First-principles data

Task: estimate the LDA result for a parallel bilayer of WSe2 sliding from AbA BcB to AbA CaC stacking (sites lettered from the bottom, anions in capitals) (remark: not checked against measurements).
Answer: a (fixed at the monolayer value) 3.252 angstrom, shift in the vacuum electrostatic potential step, Δ(V_above − V_below) 133.5 mV, switchable P_2D (half the absolute change in vertical dipole per area) 0.591 pC/m, energy barrier to lateral sliding of the layers 18.60 meV per unit cell, sliding barrier per area ΔE/A 2.030 meV/Å^2 and maximum interlayer shear stress 553 MPa